Computed values

r²SCAN gives a nanosheet of GaAl<sub>3</sub>In<sub>2</sub>Se<sub>4</sub>S<sub>2</sub> (remark: doubtful) an EA of 3.8 eV. DFT-LDA predicts that a nanosheet of GeSb<sub>2</sub>Te<sub>4</sub> (GST124) (R3m) (1-layer slab) (remark: doubtful) has an EA of 4.4 eV. PBE+SOC gives the (100) surface of matlockite (PbFCl) (P4/nmm) (4.1 Å film) an EA of 3.8 eV. DFT-LDA gives rutile-type silicon dioxide (100) (6.4 Å thick) an EA of 4.3 eV. As measured, SiO2 (amorphous) has an electron affinity of 0.9 eV (298 K). DFT-LDA predicts that Ge<sub>3</sub>Si (11-20) (P3m1) (film thickness: 5.9 Å, termination: H) has an EA of 2.8 eV. revPBE gives B<sub>2</sub>NP (11-20) (P3m1) (5.8 Å thick) an EA of 4.2 eV. r²SCAN predicts that Ge<sub>2</sub>Sn (11-20) (P-3m1) (film thickness: 8.4 Å, termination: H) has an EA of 3.6 eV. HSE06@PBE predicts that a sheet of 2H-PbI2 (P-3m1) (4 layers) has an EA of 3.7 eV.